At the r²SCAN+U level, BaCoRuO5 (#2) shows an effective mass m_n* for electrons 13° away from the c axis of 0.66 m₀, an electron m* at 6° relative to the a axis of 1.2 m₀ and an electron effective mass m* along a direction tilted 2° from the reciprocal axis b* of 32 m₀.